According to r2SCAN molecular dynamics, the recoil ejection of Mg from the surface of MgO(100) surface without adsorbates (one run with a 16.2 eV kick on the Mg atom 0.04 Å under the highest atom, 5-fold Mg-O bonded to the surface, 25° from the outward normal at a random open azimuth, 1.41 nm² surface cell at 0 K) has a vertical rise Δz of Mg at 49.93 fs of 3.53 angstrom, a vertical rise Δz of Mg at 64.07 fs of 4.04 angstrom, a vertical rise Δz of Mg at 80.22 fs of 4.50 angstrom and a vertical rise Δz of Mg at 102.54 fs of 5.00 angstrom.